a 4-atom Zn cluster on Si(111), with one CH3 on each top Si atom, lowest form found, unreacted with the surface / HSE06+D3(BJ)//r2SCAN+rVV10 (remark: the same calculation in r2SCAN+rVV10 missed its lab check) / energy gain per atom on clustering of isolated adatoms (positive if clustering is favorable): 0.14 eV / per-atom atomisation energy of the adsorbed cluster into gas-phase atoms, leaving the clean slab: 0.34 eV / reaction energy for dissociation into adsorbed fragments of 2 and 2 atoms: 0.40 eV
a 4-atom Fe cluster on monolayer 1T-HfS2, lowest form found, unreacted with the surface / r2SCAN+rVV10 (remark: this method missed its lab check) / energy gain per atom on clustering of isolated adatoms (positive if clustering is favorable): -0.38 eV / detachment energy of one atom to an isolated adatom: -0.36 eV / formation energy per atom with respect to bulk metal: 1.65 eV / per-atom atomisation energy of the adsorbed cluster into gas-phase atoms, leaving the clean slab: 3.23 eV
a 6-atom Co cluster on bare wurtzite ZnO(10-10), lowest form found, unreacted with the surface / DFT (PBEsol) (remark: the same calculation in r2SCAN+rVV10 missed its lab check; a larger cell may hold a lower, longer shape; rests on an intact structure that is metastable against reacting with the surface) / energy gain per atom on clustering of isolated adatoms (positive if clustering is favorable): 1.00 eV / detachment energy of one atom to an isolated adatom: 1.24 eV / formation energy per atom with respect to bulk metal: 1.79 eV / per-atom atomisation energy of the adsorbed cluster into gas-phase atoms, leaving the clean slab: 4.03 eV / reaction energy for dissociation into adsorbed fragments of 4 and 2 atoms: 2.03 eV / reaction energy for dissociation into adsorbed fragments of 3 and 3 atoms: 1.77 eV
Ti2 cluster adsorbed on the clean (-111) surface of monoclinic HfO₂, lowest form found, unreacted with the surface / DFT (PBEsol) (remark: the same calculation in r2SCAN+rVV10 missed its lab check; rests on an intact structure that is metastable against reacting with the surface) / energy gain per atom on clustering of isolated adatoms (positive if clustering is favorable): 0.62 eV / detachment energy of one atom to an isolated adatom: 1.24 eV / formation energy per atom with respect to bulk metal: 2.03 eV / per-atom atomisation energy of the adsorbed cluster into gas-phase atoms, leaving the clean slab: 3.80 eV
supported Mn_5 cluster on the θ-TaN(0001) surface with a complete NH layer in the next N positions, lowest form found, unreacted with the surface / r2SCAN+rVV10 (remark: this method missed its lab check; rests on an intact structure that is metastable against reacting with the surface; the program warned about an electronic state; the slab's magnetism may be an artefact; an idealized termination; the flat form isn't level) / energy gain per atom on clustering of isolated adatoms (positive if clustering is favorable): -0.37 eV / detachment energy of one atom to an isolated adatom: -0.74 eV / per-atom atomisation energy of the adsorbed cluster into gas-phase atoms, leaving the clean slab: 2.26 eV / reaction energy for dissociation into adsorbed fragments of 3 and 2 atoms: 0.14 eV
Au_n (n = 3) on O-precovered W(110) (½ ML O in threefold hollows, 2×1 periodicity), lowest form found, unreacted with the surface / DFT (PBEsol) (remark: the same calculation in r2SCAN+rVV10 missed its lab check) / energy gain per atom on clustering of isolated adatoms (positive if clustering is favorable): 0.17 eV / detachment energy of one atom to an isolated adatom: 0.31 eV / formation energy per atom with respect to bulk metal: 0.17 eV / per-atom atomisation energy of the adsorbed cluster into gas-phase atoms, leaving the clean slab: 3.56 eV
cluster of 5 Co atoms on α-cristobalite SiO₂(101) terminated by 2.4 OSi(CH3)3 and 2.4 OH groups per square nanometer, lowest form found, unreacted with the surface / rev-vdW-DF2 (remark: the same calculation in r2SCAN+rVV10 missed its lab check; may include a change of the surface itself; an atom lies within the surface; rests on an intact structure that is metastable against reacting with the surface) / energy gain per atom on clustering of isolated adatoms (positive if clustering is favorable): 2.12 eV / detachment energy of one atom to an isolated adatom: 2.71 eV / formation energy per atom with respect to bulk metal: 2.47 eV / per-atom atomisation energy of the adsorbed cluster into gas-phase atoms, leaving the clean slab: 2.70 eV / reaction energy for dissociation into adsorbed fragments of 3 and 2 atoms: 2.88 eV
cluster of 2 Mg atoms on the bare GaAs(110) surface, lowest form found, unreacted with the surface / DFT (PBEsol) (remark: the same calculation in r2SCAN+rVV10 missed its lab check) / energy gain per atom on clustering of isolated adatoms (positive if clustering is favorable): -0.13 eV / detachment energy of one atom to an isolated adatom: -0.27 eV / formation energy per atom with respect to bulk metal: 0.33 eV / per-atom atomisation energy of the adsorbed cluster into gas-phase atoms, leaving the clean slab: 1.39 eV
a 6-atom Nb cluster on monolayer MoTe2, lowest form found, unreacted with the surface / r2SCAN+rVV10 (remark: this method missed its lab check; rests on an intact structure that is metastable against reacting with the surface) / energy gain per atom on clustering of isolated adatoms (positive if clustering is favorable): 2.21 eV / detachment energy of one atom to an isolated adatom: 2.94 eV / reaction energy for dissociation into adsorbed fragments of 4 and 2 atoms: 4.72 eV
Mo_2 cluster on 1L-MoSe₂, lowest form found, unreacted with the surface / DFT (PBEsol) (remark: the same calculation in r2SCAN+rVV10 missed its lab check; rests on an intact structure that is metastable against reacting with the surface) / energy gain per atom on clustering of isolated adatoms (positive if clustering is favorable): 1.54 eV / detachment energy of one atom to an isolated adatom: 3.09 eV
a 2-atom Ti cluster on β-Si3N4(10-10) with 4.5 NH2 and 4.5 NH per nm², lowest form found, unreacted with the surface / DFT (PBEsol) (remark: the same calculation in r2SCAN+rVV10 missed its lab check; may include a change of the surface itself; rests on an intact structure that is metastable against reacting with the surface; the flat form isn't level) / energy gain per atom on clustering of isolated adatoms (positive if clustering is favorable): 1.29 eV / detachment energy of one atom to an isolated adatom: 2.59 eV
cluster of 2 Sb atoms on the bare RuAl(110) surface, lowest form found, unreacted with the surface / RPBE (remark: the same calculation in r2SCAN+rVV10 missed its lab check) / energy gain per atom on clustering of isolated adatoms (positive if clustering is favorable): 0.02 eV / detachment energy of one atom to an isolated adatom: 0.04 eV / per-atom atomisation energy of the adsorbed cluster into gas-phase atoms, leaving the clean slab: 3.61 eV
2-atom Fe cluster on bare C54-TiSi₂(001), lowest form found, including any reaction with the surface / r2SCAN+rVV10 (remark: this method missed its lab check; may include a change of the surface itself; it reacts with the surface, and a lower structure may well be missing; the thin slab distorts; the surface is metastable, as it has a lower form) / energy gain per atom on clustering of isolated adatoms (positive if clustering is favorable): -0.09 eV / formation energy per atom with respect to bulk metal: -0.04 eV / per-atom atomisation energy of the adsorbed cluster into gas-phase atoms, leaving the clean slab: 4.92 eV
supported Bi_2 cluster on SiC(0001) (4H polytype, one terminal H on every top Si site), lowest form found, unreacted with the surface / rev-vdW-DF2 (remark: the same calculation in r2SCAN+rVV10 missed its lab check; rests on an intact structure that is metastable against reacting with the surface) / energy gain per atom on clustering of isolated adatoms (positive if clustering is favorable): 1.43 eV / detachment energy of one atom to an isolated adatom: 2.86 eV